Simulation summary

Cl₆MgSi [R-3] by DD-r2SCANH => calculated smallest direct gap 5.809 eV